Simulation summary

With r2SCAN with HSE06 band edges, we obtain for S on N's site in Ba3P6O6N8 (P-3) (site 6g at 0.02 0.33 0.4) a number of unpaired spins in charge state +1 of 0.00, a number of unpaired spins in charge state -1 of 0.00, a number of unpaired spins in charge state -2 of 1 and a number of unpaired spins in charge state -3 of 0.00. With r2SCAN with HSE06 band edges, we obtain for N on O's site in Mg3ZnO4 (P-43m) a number of unpaired spins in charge state +2 of 1, a number of unpaired spins in charge state +1 of 2, a number of unpaired spins in charge state 0 of 1 and a number of unpaired spins in charge state -1 of 0.00. With r2SCAN+rVV10 with HSE06 band edges, we obtain for Br on Se's site in Rb3GePSe7 (P-1) (site 2i at 0.47 0.48 0.7) a number of unpaired spins in charge state +1 of 0.00, a number of unpaired spins in charge state 0 of 1 and a number of unpaired spins in charge state -1 of 0.00. With r2SCAN with HSE06 band edges, we obtain for a N atom occupying an O lattice site in MoO3 (Pna2_1) (site 4a: 0.25 0.27 0.04) a number of unpaired spins in charge state +3 of 0.00, a number of unpaired spins in charge state +2 of 1, a number of unpaired spins in charge state +1 of 0.00 and a number of unpaired spins in charge state -1 of 0.00. With r2SCAN with HSE06 band edges, we obtain for Mg on Y's site in YB3O6 (Ibam) (remark: further charges may be stable) a number of unpaired spins in charge state 0 of 1 and a number of unpaired spins in charge state -1 of 0.00. With r2SCAN with HSE06 band edges, we obtain for a C atom occupying an O lattice site in Sr3P6O6N8 (P-3) a number of unpaired spins in charge state -2 of 0.00. Calculations on Cr on In's site in In2Se3 (Imm2) with r2SCAN+rVV10 with HSE06 band edges yield a number of unpaired spins in charge state +1 of 2, a number of unpaired spins in charge state 0 of 3 and a number of unpaired spins in charge state -1 of 4. Calculations on an As atom occupying a Ge lattice site in In2GeS4 (Pnma) with r2SCAN with HSE06 band edges yield a number of unpaired spins in charge state +1 of 0.00 and a number of unpaired spins in charge state 0 of 1. Calculations on a W interstitial in WZn2O4 (C2/c) with r2SCAN with HSE06 band edges (remark: further charges may be stable) yield a number of unpaired spins in charge state +3 of 1 and a number of unpaired spins in charge state +2 of 0.00. Calculations on N on S's site in MgGa2Se2S2 (R-3m) with r2SCAN+rVV10 with HSE06 band edges (remark: further charges may be stable) yield a number of unpaired spins in charge state 0 of 1 and a number of unpaired spins in charge state -1 of 0.00. Calculations on an Al atom occupying a Ge lattice site in SrLi2GeS4 (I-42m) with r2SCAN with HSE06 band edges yield a number of unpaired spins in charge state +1 of 0.00, a number of unpaired spins in charge state 0 of 1 and a number of unpaired spins in charge state -1 of 0.00. With r2SCAN with HSE06 band edges, we obtain for a Li interstitial in ilmenite NbLiO3 (remark: further charges may be stable) a number of unpaired spins in charge state +1 of 0.00 and a number of unpaired spins in charge state 0 of 1. With r2SCAN with HSE06 band edges, we obtain for a vacant Si site in MgCu2SiSeS3 (Cm) (remark: further charges may be stable) a number of unpaired spins in charge state -4 of 0.00. With r2SCAN with HSE06 band edges, we obtain for an Al atom occupying a Ge lattice site in GeSe2O6 (Pa-3) a number of unpaired spins in charge state +1 of 0.00, a number of unpaired spins in charge state 0 of 1 and a number of unpaired spins in charge state -1 of 0.00. With r2SCAN with HSE06 band edges, we obtain for a N atom occupying an O lattice site in WAlO4 (C2/m) (lattice site 4i, frac. coords [0.39, 0, 0.22]) a number of unpaired spins in charge state +1 of 0.00, a number of unpaired spins in charge state 0 of 1 and a number of unpaired spins in charge state -1 of 0.00. Calculations on a La atom occupying a Ba lattice site in BaMo4O16P2 (I-42m) with r2SCAN with HSE06 band edges (remark: further charges may be stable) yield a number of unpaired spins in charge state +1 of 0.00 and a number of unpaired spins in charge state 0 of 1.